Simulation summary

Formula  Symmetry  System  Functional  Result
(001) orthorhombic IrTm<sub>3</sub> surface  No. 62  terminated by Ir over Tm  r²SCAN  Ir surface-atom displacement along the outward normal, referenced to the slab center -0.69 angstrom
(001) orthorhombic InSc<sub>6</sub>S<sub>4</sub> surface  No. 63  terminated by Sc over S  r²SCAN  E<sub>vac</sub> − E<sub>F</sub> 3.11 eV
YRh4B4  P42/nmc  (101) surface, ending in B over half a plane of Y and Rh  r²SCAN  B surface-atom displacement along the outward normal, referenced to the slab center -0.36 angstrom
tetragonal AlZn<sub>2</sub>AgS<sub>4</sub>  No. 121  lithium-on-zinc substitution, Δμ at the growth limit of lowest defect ΔH<sub>f</sub>  r²SCAN with HSE06 band edges  E<sub>form</sub> (E<sub>F</sub> at midgap) -0.10 eV